Calculated properties

* zinc-blende GaAs (F-43m), Pd on Ga's site, charge -1, spin 1, about C3v symmetry: DD-PBE0 on HSE06 geometries (remark: the ground state is unsure; sensitive to the k-mesh) summed spin population Σρ(As) 1.07 electrons, summed spin population Σρ(Ga) 0.29 electrons, summed spin population Σρ(Pd) 0.63 electrons